Computed values

formula  symmetry  system  method  remark  result
Cu at the (11-23)[1-100] symmetric tilt grain boundary in hcp Ru  -  1.21 solute atoms per nm²  DFT (r2SCAN)  this method missed its lab check  energy change on moving the solute from its most stable bulk Ru site to the most stable segregation site (negative if bound) -0.69 eV
metal-ferroelectric-metal stack of (111)-oriented Pca2_1 ZrO2 and V-terminated VN(111) at zero bias  -  d = 6 cation planes, B1-phase VN strained to be commensurate with the film, one domain, abrupt junctions, P referred to the cubic fluorite parent phase  RPBE on r2SCAN+rVV10 geometries  the same calculation in HSE06 missed its lab check; the electrode is strained by up to 6.5%; an electrode reconstructed; the film became distorted at an interface  Φn (P pointing away from the interface) 0.62 eV; electron injection barrier at the electrode to which the polarization points 0.91 eV; φBp at the interface where P points from the electrode into the film 3.29 eV; hole SBH at the interface on the head side of the polarization vector 3.00 eV
gas-phase dissociation GeMe3(OAc)⁻ (in loosely held pieces) → GeMe3 + OAc⁻  -  -  ωB97M-V//ωB97X-D3(BJ)  not checked against measurements; the ion is at best metastable  0 K dissociation energy 0.54 eV
dissociation of SnHI into SnI and H in the gas phase  -  -  PBE0-D3(BJ)//ωB97X-D3(BJ)  not checked against measurements  bond strength (BDE, 0 K) 2.38 eV
gas-phase reaction Cu(iPrCp)2 → Cu(iPrCp) + iPrCp  -  -  a collision-limit estimate on ωB97M-V//PBE0-D3(BJ)  not checked against measurements; the functionals disagree widely  log10(k∞,max/s⁻¹) at 200 °C -0.7; log10(k∞,max/s⁻¹) at 300 °C 3.1; log10(k∞,max/s⁻¹) at 400 °C 5.7
reaction Zn(Me-amd)* → Zn* + Me-amd* on Cu(111)  -  Me-amd: N,N'-dimethylacetamidinate  rev-vdW-DF2  this method missed its lab check; the saddle has no imaginary mode on a rigid slab  activation energy (Ea) relative to the adsorbed reactant state 0.05 eV
the gas-phase reaction SiCl3(NEtMe) → SiCl3(NHMe) + C2H4  -  -  transition-state theory on r2SCAN-D4//PBE0-D3(BJ)  not checked against measurements  log10 k_uni (s⁻¹) in the high-pressure limit at 200 °C -17.7; log10 k_uni (s⁻¹) in the high-pressure limit at 300 °C -12.2; log10 k_uni (s⁻¹) in the high-pressure limit at 400 °C -8.3
gas-phase reaction WF6(PMe3) → WF6 + PMe3  -  -  a collision-limit estimate on PBE0-D3(BJ)  not checked against measurements  log10(k∞,max/s⁻¹) at 200 °C 10.4; log10(k∞,max/s⁻¹) at 300 °C 11.7; log10(k∞,max/s⁻¹) at 400 °C 12.5
Al(dmap)I2 adsorbed on Al/Ni-terminated NiAl(110)  -  dmap: 1-dimethylamino-2-propoxide  RPBE//rev-vdW-DF2  the same calculation in rev-vdW-DF2 missed its lab check; a bond is so stretched that an adsorbate may be little more than its pieces; some starts fell apart, so it may be short-lived  Ead (negative = bound) 0.24 eV; formation energy (against Al(s), CH4(g), H2O(g), NH3(g), HI(g) and H2(g)) 2.61 eV
HfZrO4 (HZO)  Pc, #7  Mg substituting for Hf paired with C substituting for O (MgHf–CO), polar orthorhombic phase, Hf and Zr in alternate (001) planes, charge +2, on the O site with 2 Hf at 2.04 to 2.13 Å and 1 Zr at 2.17 Å, atom: O with 1 C at 1.30 Å, 1 Mg at 2.12 Å, 1 Zr at 2.38 Å and 1 Hf at 2.89 Å, 1.3 Å from the defect  HSE06 ΔSCF on r2SCAN geometries  such values missed their lab check  O 1s binding energy shift with respect to the corresponding site in the pristine bulk 3.04 eV; O 1s binding energy minus its site-averaged value in the defect-free lattice 2.80 eV
third intermediate in the aqueous cleavage of the Si-N bond of Si(NH2)3-NH2 (a cluster model of silicon nitride) by HF with acetic acid  -  3 further explicit waters, etchant at 1 mol/L, its parts already together, associative path; at this point: adduct  ωB97M-V/SMD//B3LYP-D4  -  WBI of the Si–N bond to the leaving group 0.46; IAO partial charge of the central Si 1.76 e; partial charge on the leaving nitrogen from intrinsic atomic orbital analysis -0.76 e
InGaZnO4 (IGZO)  P2/m, #10  H interstitial paired with a F interstitial (H_i–F_i), Ga and Zn ordered in rows, charge +1, spin 1/2, about C1 symmetry, nucleus: In with 6 O at 2.15 to 2.26 Å, 3.16 Å from the atom with the most spin  PBEsol on HSE06 geometries  a lower, rearranged state exists  quadrupolar coupling constant CQ of ¹¹⁵In 200 MHz; net unpaired spin inside the atomic Voronoi polyhedron -0.001 electrons